Computed values

When one Ar atom in porous organosilicate glass (SiCOH) with two methyl groups to three Si (modelled as Si27C18O45H54) (at one cell's bottleneck, centred 2.52 Å from the nearest atom of the undisturbed glass, closest contact Ar to H 2.83 Å) is calculated with rev-vdW-DF2 on r2SCAN+rVV10 geometries (remark: not checked against measurements; the glass is a bond-switching model), the barrier to permeation (highest point of the easiest path through the glass, relative to the free gas) is -0.08 eV and the barrier to diffusion (highest point of the easiest path through the glass, relative to the lowest site) is 0.11 eV. We ran rev-vdW-DF2 on r2SCAN+rVV10 geometries on one H2O molecule in SiO$_2$ (amorphous, ordinary density, from bond switching) (one amorphous cell, at the diffusion path's bottleneck, nearest atom 2.47 Å from its center in the gas-free matrix, minimum penetrant–matrix distance H–O 1.75 Å) (remark: not checked against measurements; the glass is a bond-switching model; a lower path may be missing) and found that its barrier to permeation (highest point of the easiest path through the glass, relative to the free gas) is 0.03 eV and its barrier to diffusion (highest point of the easiest path through the glass, relative to the lowest site) is 0.44 eV.